Within a learned potential, a-Ge–Si–Se (18 at.% Ge, 7 at.% Si and 75 at.% Se) is found to have a dens. of 3.724 g/cm³, an atomic density of 30.194 atoms/nm³ and a mean coordination number ⟨r⟩ of 2.503.
Within r2SCAN+rVV10, a-Ge–Te–S (9 at.% Ge, 84 at.% Te and 7 at.% S) (remark: a learned potential made the glass) is found to have a dens. of 5.424 g/cm³, a Young's modulus of elasticity of 18.757 GPa, a mean coordination of 2.380, a bond length (mean) of 2.735 angstrom and a formation energy per atom of 0.073 eV/atom.
Within a learned potential, a-Si-Sr-O-N (cation ratio Si:Sr = 60:40, N/(N+O) = 0.28) is found to have a dens. of 3.493 g/cm³, an atomic density of 68.722 atoms/nm³ and a coordination number averaged over all cations of 5.176.
amorphous zinc tin indium oxide (Zn₀.₄₂Sn₀.₃₂In₀.₂₆O₁.₄₅) was studied in r2SCAN+rVV10 (remark: a learned potential made the glass), where its dens. equals 6.350 g/cm³, its Young's modulus of elasticity equals 105.690 GPa, its average number of nearest neighbors per cation equals 5.169, its bond length (mean) equals 2.069 angstrom and its formation energy per atom equals -1.694 eV/atom.